We ran PW91 on NaLi₃Br₄ (Pm-3m) (remark: doubtful: it includes the strain energy of another functional's geometry) and found that its mixing enthalpy with respect to Fm-3m NaBr and Fm-3m LiBr is 25.11 meV per atom.
When Na₃LiBr₄ (Pm-3m) is calculated with GGA-PBE (remark: doubtful: the cell and its end members may not have kept one structure), the mixing enthalpy with respect to Fm-3m NaBr and Fm-3m LiBr is 20.31 meV per atom.